First-principles data

r2SCAN molecular dynamics gives one impact of a neutral 8 eV He atom on pristine tungsten (100) surface (normal impact, in-plane distance from the aim point 1.19 Å for outermost-layer W and 1.11 Å for W at depth 1.5 Å, sample at 0 K, depths referenced to the topmost host atom, negative outward) (remark: one trajectory, not a mean) a kinetic energy of the slab (at 24 fs) of 0.17 eV, a kinetic energy of the slab (at 33.9 fs) of 0.33 eV, a kinetic energy of the slab (at 46.2 fs) of 0.36 eV, a kinetic energy of the slab (at 56.7 fs) of 0.27 eV, a kinetic energy of the slab (at 63.5 fs) of 0.21 eV and a kinetic energy of the slab (at 108.7 fs) of 0.15 eV.
r2SCAN molecular dynamics gives one impact of a neutral 25 eV Ar atom on clean Si(100)-p(2×2) asymmetric-dimer surface after addition of 13.5 F/nm² (incident along the normal, aimed at a point 0.1 Å from the highest Si atom, on a line that passes 1.30 Å from F 0.8 Å above the top and 1.50 Å from F 0.6 Å above the top, slab at 0 K, depths below the host's highest atom, negative above it) (remark: one trajectory, not a mean) a kinetic energy of the slab (at 1.2 fs) of 0.00 eV, a kinetic energy of the slab (at 7.1 fs) of 0.00 eV, a kinetic energy of the slab (at 13.1 fs) of 0.05 eV, a kinetic energy of the slab (at 19.6 fs) of 1.56 eV, a kinetic energy of the slab (at 24.7 fs) of 6.74 eV and a kinetic energy of the slab (at 36.4 fs) of 11.52 eV.
r2SCAN molecular dynamics predicts that one impact of a neutral 25 eV Ar atom on chlorinated monoclinic HfO2(-111), with 2.3 terminal Cl and 6.9 bridging Cl per nm² (incident along the normal, aimed at a point 0.1 Å from the highest Hf atom, on a line that passes 0.10 Å from Hf at the top and 1.27 Å from O 1.5 Å below the top, slab at 0 K, depths below the host's highest atom, negative above it) (remark: one trajectory, not a mean) has a kinetic energy of the slab (at 36.7 fs) of 6.82 eV, a kinetic energy of the slab (at 48.8 fs) of 11.21 eV, a kinetic energy of the slab (at 58.9 fs) of 9.37 eV, a kinetic energy of the slab (at 68.7 fs) of 9.09 eV, a kinetic energy of the slab (at 88.2 fs) of 7.51 eV and a kinetic energy of the slab (at 98 fs) of 5.96 eV.
r2SCAN molecular dynamics gives one impact of a neutral 35 eV Ar atom on rearranged form of amorphous SiO2 with F (incident along the normal, aimed at a point 0.1 Å from the middle of the widest gap between the top atoms, on a line that passes 1.84 Å from F 0.5 Å below the top and 1.56 Å from O 1.2 Å below the top, slab at 0 K, depths below the host's highest atom, negative above it) (remark: the total energy wasn't well conserved; one trajectory, not a mean; a learned potential made the glass) a kinetic energy of the slab (at 33 fs) of 4.57 eV, a kinetic energy of the slab (at 38.9 fs) of 3.49 eV, a kinetic energy of the slab (at 48.6 fs) of 8.85 eV, a kinetic energy of the slab (at 76.9 fs) of 13.63 eV, a kinetic energy of the slab (at 207.7 fs) of 11.04 eV and a kinetic energy of the slab (at 318.2 fs) of 9.91 eV.
r2SCAN molecular dynamics gives one impact of a neutral 4 eV Xe atom on pristine platinum (111) surface (θi = 45° from the normal, impact parameters b1 = 1.08 Å and b2 = 1.87 Å (both top-layer Pt), Ts = 0 K, depth = 0 at the topmost host atom, negative above) (remark: one trajectory, not a mean) a kinetic energy of the slab (at 1.3 fs) of 0.00 eV, a kinetic energy of the slab (at 27.2 fs) of 0.00 eV, a kinetic energy of the slab (at 53.6 fs) of 0.00 eV, a kinetic energy of the slab (at 80.1 fs) of 0.00 eV, a kinetic energy of the slab (at 107.4 fs) of 0.02 eV and a kinetic energy of the slab (at 137.1 fs) of 0.20 eV.
r2SCAN molecular dynamics predicts that one impact of a neutral 14 eV Ar atom on (0001)-oriented graphite (θi = 45° from the normal, impact parameters b1 = 1.42 Å and b2 = 0.43 Å (both top-layer C), Ts = 0 K, depth = 0 at the topmost host atom, negative above) (remark: one trajectory, not a mean) has a kinetic energy of the slab (at 47.4 fs) of 3.39 eV, a kinetic energy of the slab (at 59.7 fs) of 3.32 eV, a kinetic energy of the slab (at 71.8 fs) of 3.58 eV, a kinetic energy of the slab (at 83.9 fs) of 3.71 eV, a kinetic energy of the slab (at 107.9 fs) of 2.80 eV and a kinetic energy of the slab (at 119.9 fs) of 2.93 eV.
r2SCAN molecular dynamics predicts that one impact of a neutral 25 eV He atom on monolayer of MoS2 (incident along the normal, aimed at a point 0.1 Å from the highest Mo atom, on a line that passes 1.77 Å from S at the top and 1.80 Å from S at the top, slab at 0 K, depths below the host's highest atom, negative above it) (remark: one trajectory, not a mean) has a kinetic energy of the slab (at 12.5 fs) of 2.93 eV, a kinetic energy of the slab (at 14.9 fs) of 3.29 eV, a kinetic energy of the slab (at 17.1 fs) of 3.21 eV, a kinetic energy of the slab (at 19.1 fs) of 2.95 eV, a kinetic energy of the slab (at 21.2 fs) of 2.63 eV and a kinetic energy of the slab (at 64.7 fs) of 1.90 eV.